Computed values

| compound | case | method | remark | result |
|---|---|---|---|---|
| reaction Mo(N(CH3)2)4* → Mo(CH3NCH2)(N(CH3)2)3* + H* on Si-terminated tetragonal MoSi2(112) precovered with 6.1 Cl per nm² | supercell area of 1.65 nm² | rev-vdW-DF2 | this method missed its lab check on clean surfaces' barriers; the surface itself rearranges; the layer rearranges into a higher form than its reference, and a lower one may exist; the search may have missed a lower arrangement of the layer; may include a further rebuilding of the surface; any barrier to entering the layer is left out | energy of the transition state relative to the gas-phase reactant -0.66 eV |
| the reaction Al(N(CH3)2)3* → Al(N(CH3)2)2* + N(CH3)2* on Al-terminated RuAl(100) precovered with 5.0 Cl per nm² | 1.61 nm² cell | r²SCAN+rVV10//rev-vdW-DF2 | the same calculation in rev-vdW-DF2 missed its lab check on clean surfaces' barriers; the layer rearranges into a higher form than its reference, and a lower one may exist; any barrier to entering the layer is left out | energy of the transition state relative to the gas-phase reactant -2.15 eV |
| decomposition of adsorbed WOCl4 to adsorbed WCl4 and adsorbed O on silicon-terminated tetragonal WSi2(112) with 14.5 extra silicon atoms preadsorbed per square nanometer | supercell area of 1.24 nm² | optB88-vdW//rev-vdW-DF2 | the same calculation in rev-vdW-DF2 missed its lab check on clean surfaces' barriers; the barrier may be too high, as the path starts above the reactants' lowest state; the saddle has no imaginary mode on a rigid slab; the search may have missed a lower arrangement of the layer; further bonds break past the saddle | energy of the transition state relative to the gas-phase reactant -1.34 eV |
| *HCHO → *CH2 + *O on CO*-precovered Ru(0001), 9.8 CO* nm⁻² | supercell area of 1.02 nm² | r²SCAN+rVV10//rev-vdW-DF2 | the same calculation in rev-vdW-DF2 missed its lab check on clean surfaces' barriers; any barrier to entering the layer is left out | energy of the transition state relative to the gas-phase reactant -0.28 eV |
| dissociation HCOOH* → COOH* + H* on the Mo(110) surface precovered with 1.1 toluene molecules per nm² | supercell area of 1.75 nm² | r²SCAN+rVV10//rev-vdW-DF2 | the same calculation in rev-vdW-DF2 missed its lab check on clean surfaces' barriers; the barrier may be too high, as the path starts above the reactants' lowest state; any barrier to entering the layer is left out | energy of the transition state relative to the gas-phase reactant -1.57 eV |
| splitting of surface-bound N2H4 into 2 surface-bound NH2 fragments on the (211) face of iridium already carrying 9.1 NH per square nanometer | supercell area of 1.09 nm² | optB88-vdW//rev-vdW-DF2 | the same calculation in rev-vdW-DF2 missed its lab check on clean surfaces' barriers; the barrier may be too high, as the path starts above the reactants' lowest state; the saddle has no imaginary mode on a rigid slab; the layer rearranges into a higher form than its reference, and a lower one may exist; the barrier may be too low, as DFT didn't follow the whole path; any barrier to entering the layer is left out | energy of the transition state relative to the gas-phase reactant -0.29 eV |
| reaction Al(CH3)3* → Al(CH3)2* + CH3* on Al/Ni-terminated NiAl(110) precovered with 1.2 dmap per nm² | 1.64 nm² cell, dmap: 1-dimethylamino-2-propoxide | optB88-vdW//rev-vdW-DF2 | the same calculation in rev-vdW-DF2 missed its lab check on clean surfaces' barriers; counts from the reactant's rearranged layer; the top may be too high, as its layer is in a higher form than the reactant's; the search may have missed a lower arrangement of the layer | energy of the transition state relative to the gas-phase reactant -0.57 eV |
| SiH3N(CH3)2* → N(CH3)2* + SiH3* on Br-precovered, Si-terminated TaSi2(10-12) (7.9 Br/nm²) | supercell area of 1.53 nm² | r²SCAN+rVV10//rev-vdW-DF2 | the same calculation in rev-vdW-DF2 missed its lab check on clean surfaces' barriers; the layer has a lower arrangement that the search missed; the saddle has no imaginary mode on a rigid slab; the surface itself rearranges; the layer rearranges into a higher form than its reference, and a lower one may exist; may include a further rebuilding of the surface; a lower path, on which other bonds change too, may exist | energy of the transition state relative to the gas-phase reactant 3.25 eV |
| the reaction Co(CH2CHCH2)(CO)3* → Co(CO)3* + CH2CHCH2* on Si-terminated CoSi2(111) precovered with 5.4 CH3 per nm² | 1.49 nm² cell | optB88-vdW//rev-vdW-DF2 | the same calculation in rev-vdW-DF2 missed its lab check on clean surfaces' barriers; the barrier may be far too high, as the path may not begin at the reactant's lowest pose; the surface itself rearranges; a lower path may have been missed | energy of the transition state relative to the gas-phase reactant 0.11 eV |
| reaction NiCp(NO)* → Ni(NO)* + (Cp)* on Ni/Si-terminated NiSi(111) precovered with 5.2 Cl per nm² | supercell area of 1.16 nm² | RPBE//rev-vdW-DF2 | the saddle has no imaginary mode on a rigid slab; the surface itself rearranges; the layer rearranges into a higher form than its reference, and a lower one may exist; the search may have missed a lower arrangement of the layer; a lower path may have been missed; DFT didn't follow the whole path | energy of the transition state relative to the gas-phase reactant 2.46 eV |
| the reaction Co(iPr-dad)2* → Co(CH3CH(CH3)NCHCNCH(CH3)CH3)(iPr-dad)* + H* on Co/Si-terminated CoSi(100) precovered with 0.6 iPr-dad per nm² | 1.56 nm² cell, iPr-dad: 1,4-diisopropyl-1,4-diazabutadiene | rev-vdW-DF2 | this method missed its lab check on clean surfaces' barriers; any barrier to entering the layer is left out | energy of the transition state relative to the gas-phase reactant -1.24 eV |
| NbBr5* dissociation into NbBr4* and Br* on Si-terminated NbSi2(10-12) with 16.9 preadsorbed Nb atoms per nm² | supercell area of 1.53 nm² | rev-vdW-DF2 | this method missed its lab check on clean surfaces' barriers; the surface itself rearranges; counts from the reactant's rearranged layer; the layer is metastable; only an estimate, as no saddle converged; the top lies below the separated reactants or products | energy of the transition state relative to the gas-phase reactant -6.70 eV |
| reaction Cu(dmap)2* → Cu(CH3N(CH3)CH2CH(CH2)O)(dmap)* + H* on Al-terminated θ-CuAl2(001) precovered with 16.4 H per nm² | 1.83 nm² cell, dmap: 1-dimethylamino-2-propoxide | r²SCAN+rVV10//rev-vdW-DF2 | the same calculation in rev-vdW-DF2 missed its lab check on clean surfaces' barriers; the barrier may be far too high, as the path may not begin at the reactant's lowest pose; the surface itself rearranges; the layer rearranges into a higher form than its reference, and a lower one may exist; may include a further rebuilding of the surface | energy of the transition state relative to the gas-phase reactant -0.57 eV; energy of the transition state less that on the clean surface, both relative to the gas 2.53 eV |
| decomposition of IrCl(CO)3* to Ir(CO)3* + Cl* over Al/Ir-terminated IrAl(110) in the presence of coadsorbed C2H5 (3.9 nm⁻²) | supercell area of 1.02 nm² | optB88-vdW//rev-vdW-DF2 | the same calculation in rev-vdW-DF2 missed its lab check on clean surfaces' barriers; the saddle has no imaginary mode on a rigid slab; any barrier to entering the layer is left out | energy of the transition state relative to the gas-phase reactant -2.45 eV |
| SiBrI3(ads) → SiI3(ads) + Br(ads) on HfSi(210) (Si termination, b < c < a setting) | - | optB88-vdW//rev-vdW-DF2 | the same calculation in rev-vdW-DF2 missed its lab check; it probably has a faster way to split; a reactant or product has no intact minimum | energy of the transition state relative to the gas-phase reactant -3.33 eV |
| Ni(CH2CHCH2)2* → Ni(CH2CHCH2)* + CH2CHCH2* on Cl-precovered, Si-terminated NiSi2(111) (7.8 Cl/nm²) | supercell area of 1.15 nm² | r²SCAN+rVV10//rev-vdW-DF2 | the same calculation in rev-vdW-DF2 missed its lab check on clean surfaces' barriers; the surface itself rearranges; the layer rearranges into a higher form than its reference, and a lower one may exist | energy of the transition state relative to the gas-phase reactant 0.43 eV |
| reaction Rh(MeCp)(chd)* → Rh(MeCp)* + chd* on Rh(111) precovered with 10.2 H per nm² | 1.57 nm² cell, chd: 1,3-cyclohexadiene | r²SCAN+rVV10//rev-vdW-DF2 | the same calculation in rev-vdW-DF2 missed its lab check on clean surfaces' barriers; any barrier to entering the layer is left out; the saddle is mainly another motion than the bond's breaking; the slab's lower magnetic state isn't used | energy of the transition state relative to the gas-phase reactant -0.07 eV |